DFT results

compound; space group; system; functional; remark; result
hydroxylated monoclinic HfO2(-111), with 2.3 terminal OH and 2.3 bridging OH per nm²; -; "band of the Mo-O stretch of O bonded to two Hf and Mo (mixed with the symmetric Hf-O stretch of O bonded to two Hf and Mo; one mode per cell) at the reacting site before the step O-MoF5* + H2O → O-MoF4(OH)* + HF (earlier: MoF6 binds at O-H and loses F as HF), 1.3 nm² cell"; rev-vdW-DF2; "such values missed their lab check in r2SCAN+rVV10; other bonds also changed, which the equation doesn't show"; harmonic wavenumber 673 cm-1
α-cristobalite SiO2 (101) with silanol number αOH = 4.9 nm⁻² (single silanols); -; "surface O atom (bonded to Si, and to Sb of the adsorbate; 0.4 Å below the adsorbate-free surface's top heavy atom) beside the adsorbed product of the step O-Sb(OEt)2* + Se(SiMe3)2 → O-Sb(OEt)(Se(SiMe3))* + SiMe3(OEt) (earlier: Sb(OEt)3 binds at O-H and loses OEt as EtOH), surface coverage 0.61 nm⁻²"; PBEsol ΔSCF on r²SCAN+rVV10 geometries; "its lab check passed, but had no case like this; the product may have lower forms; less sure, as electrons probably drifted into a level that the hole pulls down"; "core-level O 1s binding energy (from the vacuum level of the adsorbate-free surface, calibrated to one measured line) 536.84 eV; core-level O 1s binding-energy shift (relative to the substrate's own line) -1.10 eV"
m-ZrO2; -; S atom occupying an O lattice site, -1 charge state, spin-1/2, at the O site with 3 Zr neighbors at an average distance of 2.09 Å, near-C1 symmetry; r²SCAN on HSE06 geometries; -; "net spin on all the O atoms 0.28 electrons; net spin on all the S atoms 0.01 electrons; net spin on all the Zr atoms 0.71 electrons"
CH3CHI on CO/Ir(111) at a precoverage of 7.8 CO/nm²; -; supercell area of 1.03 nm²; optB88-vdW//rev-vdW-DF2; "the same calculation in rev-vdW-DF2 missed its lab check on clean surfaces; the layer rearranges into a higher form than its reference, and a lower one may exist; an adsorbed state may be short-lived"; formation energy (against CH4(g), HI(g) and H2(g)) 1.29 eV
4H-SiC; P6_3mc; Be–Cl defect pair (Be_Si–Cl_C), at the h site of C and the k site of Si, spin moment 1 μB in charge state 0 and 0 μB in charge state -1; DD-r²SCAN + one-dimensional multiphonon theory with HSE06 coupling; "depends on the cell's size; such values missed their lab check badly, and real capture can be far faster"; direct multiphonon capture cross-section at 300 K (electron capture at charge 0) 2.1e-14 cm²